Q: What does transition-state theory on HSE06-D3(BJ)//r2SCAN+rVV10 give for the reaction O-H* + RuCpEt(CO)2 → O-Ru(C5H5)(CO)2* + C2H6 (RuCpEt(CO)2 = dicarbonyl(cyclopentadienyl)(ethyl)ruthenium) on β-Si$_3$N$_4$(0001) slab carrying 6.0 OH and 6.0 NH surface groups per nm² (supercell area 1.50 nm², p$_{gas}$ = 10 Pa) (remark: r2SCAN+rVV10 missed its lab check on sticking probabilities; the slab has a lower form)?
A: The lg(r$_{net}$ / s⁻¹) per site, competing pathways excluded, T = 150 °C is -8.4, the lg(r$_{net}$ / s⁻¹) per site, competing pathways excluded, T = 250 °C is -7.1, the lg(r$_{net}$ / s⁻¹) per site, competing pathways excluded, T = 350 °C is -6.1 and the lg(r$_{net}$ / s⁻¹) per site, competing pathways excluded, T = 450 °C is -5.4.

Task: estimate the HSE06-D3(BJ)//r2SCAN+rVV10 result for the reaction O-Hf(C5H5)(NMe2)2* → O-Hf(C5H5)(NMeCH2)* + HNMe2 (hydrogen transfer between ligands; following O-H* + HfCp(NMe2)3 → O-Hf(C5H5)(NMe2)2* + HNMe2; the grafted Hf is bonded to one O of the surface) on α-cristobalite SiO$_2$(101) with single silanols (one OH per surface Si) at 4.9 per nm² (surface supercell of 1.63 nm²) (remark: not checked against measurements).
Answer: reaction energy to separated products at the most favourable site found 1.83 eV and reaction energy to the adsorbed products, before desorption 0.69 eV

Q: What does RPBE ΔSCF on r2SCAN+rVV10 geometries give for a C atom (in C6H15O3Si; bonded to 3 H and C; one of 3 alike) of reacted Si(OEt)4 (split into C6H15O3Si (on W) and C2H5O (on W)) on adsorbate-free W(110) (adsorbed at an areal density of 0.88/nm²) (remark: not checked against measurements; other products may be lower)?
A: The core-level C 1s binding-energy shift (relative to C bonded to 3 H and C in gaseous Si(OEt)4, after adding the adsorbate-free surface's work function) is -0.75 eV.

Task: estimate the ωB97M-V//ωB97X-D3(BJ) result for the gas-phase dissociation ZrCl2Br⁺ → ZrCl2⁺ + Br (remark: not checked against measurements).
Answer: reaction energy for dissociation at 0 K 3.88 eV

Task: estimate the PBE0-D3(BJ)//ωB97X-D3(BJ) result for the gas-phase dissociative ionization e⁻ + Ti(vinyl)Cl3 → Ti(vinyl)Cl2⁺ + Cl + 2 e⁻ (remark: not checked against measurements).
Answer: thermodynamic threshold energy at 0 K 11.83 eV

Task: estimate the harmonic transition-state theory on r2SCAN+rVV10//rev-vdW-DF2 result for the reaction N2* → 2 N* on Al-terminated θ-CuAl2(001) (remark: the same calculation in rev-vdW-DF2 missed its lab check on barriers; the surface itself rearranges).
Answer: decadic logarithm of the forward rate coefficient in s⁻¹ at 200 °C 6.4, decadic logarithm of the forward rate coefficient in s⁻¹ at 300 °C 7.5 and decadic logarithm of the forward rate coefficient in s⁻¹ at 400 °C 8.4

Q: What does LAK on r2SCAN geometries give for an O atom (neighbours Ga at 1.92 Å (which has 4 O), Ga at 1.99 Å (5 O), Ga at 2.02 Å (5 O); 2.51 Å from the defect) at interstitial H (charge -1; as H on metal; nearest metals Ga at 1.7 Å, Ga at 1.8 Å, Ga at 2.6 Å, Ga at 3.2 Å and Ga at 3.4 Å) in a-Ga$_2$O$_3$ (remark: such values missed their lab check; a learned potential made the glass; usually not the lowest form at this charge)?
A: The ¹⁷O C_Q is -3.20 MHz and the asymmetry η$_Q$ of the quadrupole coupling tensor is 0.69.

Task: estimate the CCSD(T)//ωB97X-D3(BJ) result for the gas-phase ion-pair formation e⁻ + BCl2(NEtMe) → BCl2⁻ + NEtMe⁺ (rearranged) + e⁻ (remark: not checked against measurements).
Answer: thermodynamic threshold energy at 0 K 9.17 eV

Q: What does RPBE on r2SCAN geometries give for Zn dissolved in MoSi$_2$ (molybdenum disilicide) in I4/mmm (Δμ$_i$ ≤ 0 and vacancy E$_f$ ≥ 0 as the only bounds on the rich limits, no limits from other compounds) (remark: the same calculation in r2SCAN missed its lab check; may not be converged with the cell's size; this route is in doubt)?
A: The Q (V_Si mechanism, equilibrium, Mo-rich, from the most stable site) is 2.30 eV and the activation energy for Si-vacancy-mediated diffusion at equilibrium under Si-rich conditions, referenced to the most stable site is 2.99 eV.

Task: estimate the r2SCAN (VASP) result for cadmium on a boron site at a coherent twin boundary (CTB) on (111) in BAs (boron arsenide) in F-43m (rotation-type twin, total supercell charge -1).
Answer: cadmium Bader net charge at the nearest site to the fault plane 0.3 e, minimum Cd–As separation for the site nearest the fault plane 2.396 angstrom, off-center displacement of Cd at the site closest to the fault plane 0.04 angstrom, Bader charge of Cd far from the fault 0.3 e, distance from Cd to its nearest As neighbor in the bulk-like region far from the fault 2.393 angstrom and Cd off-site displacement (far from the fault plane) 0.01 angstrom

Task: estimate the r2SCAN meta-GGA result for an In atom (neighbours O at 2.11, 2.11, 2.18, 2.24, 2.25 and 2.32 Å; nearest metal Zn at 2.93 Å; 4.83 Å from the defect) at an O vacancy (charge +1; the missing O was bonded to 1 Ga and 2 Zn; nearest metals Ga at 1.7 Å, Zn at 2.1 Å, Zn at 2.4 Å, Ga at 3.2 Å and Ga at 3.4 Å) in a-InGaZnO$_4$ (remark: not checked against measurements; a learned potential made the glass; it may ionize in a larger cell; this method's Ga and In couplings were 30 to 70% too small in two measured radicals; the isotropic part lacks core polarization; this form is never the stable one in HSE06).
Answer: ¹¹⁵In isotropic hyperfine coupling constant 270 MHz, principal ¹¹⁵In hyperfine coupling constant of least magnitude 264 MHz, principal value of A(¹¹⁵In) with the second-largest magnitude 265 MHz and ¹¹⁵In HFCC (largest-magnitude principal component) 280 MHz

Task: estimate the r2SCAN ΔSCF result for a Zn atom (neighbours O at 1.98, 1.99 and 2.00 Å; H at 1.71 Å; nearest metal Zn at 3.00 Å; 1.71 Å from the defect) at an O vacancy holding one H (charge -1; as H on metal; the missing O was bonded to 4 Zn; nearest metals Zn at 1.8 Å, Zn at 1.9 Å, Zn at 2.4 Å, Zn at 2.6 Å and Zn at 3.2 Å) in a-In-Zn-O (cation ratio In:Zn = 1:5) (remark: not checked against measurements; a learned potential made the glass; it may ionize in a larger cell; metals trap two of the electrons, and in HSE06 such forms are almost never as stable as charge +1; without the cell's charged background, about 0.2 eV higher per unit of positive charge).
Answer: Zn 2p core-level binding energy shift relative to the Zn average in the defect-free film 0.51 eV